[HSE06] Al2Te3 (I41md), neutral Te vacancy (2-fold site), 40-atom cell, Te-rich: defect formation energy = 2.68 eV
[PBEsol] tetragonal Mo-Co-Ni compound Mo2CoNi (P4/mmm, no. 123), neutral Co_Mo, 32-site supercell, all Δμ = 0 relative to the elemental phases: defect formation energy = 0.41 eV
[MACE-MPA-0 (machine-learned potential)] rhombohedral GaAl2BAs4 (R3m, no. 160), neutral V_Al (site 1 of 2), 32-site supercell, all Δμ = 0 relative to the elemental phases: defect formation energy = 2.83 eV
[r2SCAN+rVV10] cubic strontium iron tantalum oxide Sr2FeTaO6 (Fm-3m, no. 225), neutral H_i, 30-site supercell, all Δμ = 0 relative to the elemental phases (remark: not the ground state): defect formation energy = 3.27 eV